formula; symmetry; system; theory; remark; work function φ [eV]
CrMgO3; #148; (10-11) slab, d_slab = 8.2 Å; DFT (PBEsol); -; 3.94
IrMg4Rh3; #166; (10-10) slab, d_slab = 5.0 Å; r2SCAN meta-GGA; -; 3.60
Sc2Pt2In; P4/mbm; (101) surface, 12.1 Å film; BEEF-vdW; -; 3.73
CaIn2Ir4Sn4; #121; (001) slab, d_slab = 9.6 Å; r2SCAN meta-GGA; -; 4.69
GeNi3Se4; #121; (100) slab, d_slab = 5.4 Å; HISS; -; 5.48
In8Mg; #139; (001) slab, d_slab = 4.9 Å; DFT (PBEsol); -; 4.23
BaPt4Si4; #87; (100) slab, d_slab = 12.7 Å; r²SCAN+SOC; -; 4.24
Nb5Te4; #87; (110) slab, d_slab = 14.5 Å; DFT (PBEsol); -; 3.83
Mo4NbRu2Ti; #166; (11-20) slab, d_slab = 8.8 Å; HISS; -; 4.64
FeIr2Pt; #119; (100) slab, d_slab = 7.6 Å; HISS; doubtful; 5.07
CaPd5Sc4; #123; (110) slab, d_slab = 7.0 Å; r²SCAN+D3(BJ)-ATM; -; 3.46
Al4PdSi; #141; (110) slab, d_slab = 8.4 Å; r2SCAN meta-GGA; -; 4.49
hexagonal zirconium(II) oxide; -; (10-10) slab, d_slab = 16.7 Å; DFT (PBEsol); -; 3.60
HfMgPdZr; #99; (110) slab, d_slab = 9.2 Å; r²SCAN+SOC; -; 3.89
Mo2NbV6; -; (001)-oriented slab, roughly 9 angstroms thick, using the ordered phase's crystallographic axes, outermost vanadium atoms replaced by titanium; HSE06 hybrid DFT; -; 3.25
PtTeY2; #166; (11-20) slab, d_slab = 4.1 Å; DFT (PBEsol); -; 3.56